Calculated properties

crystal	space group	system	method	electron work function [eV]
Fe3Au	P4/mmm	(110) slab	DFT-r2SCAN	4.6
Pd6Au5Ge	Immm	(010) slab	DFT-r2SCAN	4.7
ScAu2In	Fm-3m	(331) slab	DFT-r2SCAN	4.3
ZrIrSi	Pnma	(112) surface	DFT-r2SCAN	4.2
Ruddlesden-Popper Sr3Mo2O7	-	(101) slab	DFT-r2SCAN	1.6
HfVTc	Imma	(121) slab	DFT-r2SCAN	4.0
Fe6Al2B	Fm-3m	(311) slab	DFT-r2SCAN	4.5
Fe2AlB2 MAB phase	-	(041) slab	DFT-r2SCAN	4.7
FePt2Be	P4/mmm	(103) slab	DFT-r2SCAN	5.0
Zr2Si	I4/mcm	(112) slab	DFT-r2SCAN	3.3
HfZr2Rh3	P-3m1	(10-10) slab	DFT-r2SCAN	3.6
Ti3GeN2	P6_3/mmc	(10-10) slab	DFT-PBEsol	3.4
Pr2IrSi3	P6/mmm	(10-11) slab	DFT-r2SCAN	3.1
Sc4FeAl3	Im-3m	(211) slab	DFT-r2SCAN	3.2
Fe8Co2Cu	C2/m	(40-1) slab	DFT-r2SCAN	4.0
Ni2Ge	P6_3/mmc	(10-12) slab, treated as non-magnetic	DFT-r2SCAN	4.8
La3SnSi	Cmmm	(100) surface	DFT-r2SCAN	2.6
Sc2Rh3Au3	Pmmm	(101) slab	DFT-r2SCAN	4.3
Mn3Fe4	I4/mmm	(110) surface	DFT-r2SCAN	4.5
MnAl3	Cmcm	(001) slab	DFT-r2SCAN	4.4